First-principles data

wurtzite AlN in P63mc, Ca on Al's site next to interstitial H, charge +1, spin 1/2, about C1 symmetry, nucleus: Al with 4 N at 1.86 to 1.90 Å, 1.9 Å from the atom with the most spin / HSE06 hybrid DFT (remark: the isotropic part lacks core polarization) / ²⁷Al isotropic hyperfine coupling constant -28.1 MHz / axial part b of the aluminum-27 hyperfine interaction (A∥ = A_iso + 2b) 0.91 MHz
α-Al2O3 in R-3c, (F(O) + Hf(Al)) complex, charge +1, spin 1/2, about C1 symmetry, nucleus: Al with 6 O at 1.81 to 1.99 Å, 3.55 Å from the atom with the most spin / r2SCAN on HSE06 geometries (remark: the isotropic part lacks core polarization) / ²⁷Al isotropic hyperfine coupling constant 23.7 MHz / axial part b of the aluminum-27 hyperfine interaction (A∥ = A_iso + 2b) 1.38 MHz